{"compound": "rhombohedral Al2O3(0001)/GeSb2Te4(0001) interface", "method": "r2SCAN+rVV10 with HSE06 band edges", "valence band offset ΔE_v (positive if lower in GeSb2Te4) [eV]": -2.97, "conduction band offset ΔE_c (positive if lower in GeSb2Te4) [eV]": 5.00}
{"compound": "NaCl(100)/AgAuF4(100) interface", "method": "r2SCAN+rVV10 with HSE06 band edges", "valence band offset ΔE_v (positive if lower in AgAuF4) [eV]": -0.235, "conduction band offset ΔE_c (positive if lower in AgAuF4) [eV]": 4.15}
{"compound": "Aea2 Si2CN4(100) on Ia-3 In2O3(100)", "method": "r2SCAN+rVV10 with HSE06 band edges", "valence band offset ΔE_v (positive if lower in In2O3) [eV]": 0.378, "conduction band offset ΔE_c (positive if lower in In2O3) [eV]": 3.54}
{"compound": "tetragonal PbTiO3(100)/SrCN2(01-12) interface", "method": "r2SCAN+rVV10 with HSE06 band edges", "valence band offset ΔE_v (positive if lower in SrCN2) [eV]": -0.106, "conduction band offset ΔE_c (positive if lower in SrCN2) [eV]": -1.66}
{"compound": "SrCO3(100)/Si(111) interface", "method": "r2SCAN+rVV10 with HSE06 band edges", "valence band offset ΔE_v (positive if lower in Si) [eV]": -3.91, "conduction band offset ΔE_c (positive if lower in Si) [eV]": 1.38}
{"compound": "BeAl2O4(100)/MoSe2(0001) interface, lattice match 2", "method": "r2SCAN+rVV10 with HSE06 band edges", "valence band offset ΔE_v (positive if lower in MoSe2) [eV]": -1.53, "conduction band offset ΔE_c (positive if lower in MoSe2) [eV]": 5.47}
{"compound": "P63mc PbI2(0001) [4H polytype] on P-3m1 PtS2(0001)", "method": "r2SCAN+rVV10 with HSE06 band edges", "valence band offset ΔE_v (positive if lower in PtS2) [eV]": -0.619, "conduction band offset ΔE_c (positive if lower in PtS2) [eV]": 0.380}
{"compound": "InP(110)/SrF2(110) interface", "method": "r2SCAN+rVV10 with HSE06 band edges", "valence band offset ΔE_v (positive if lower in SrF2) [eV]": 5.04, "conduction band offset ΔE_c (positive if lower in SrF2) [eV]": -2.65, "measured": "the interface of SrF2 with InP: valence band offset = 6.4 eV (in size, (001) face, photoemission), conduction band offset = 3.46 eV (in size, (001) face, photoemission)"}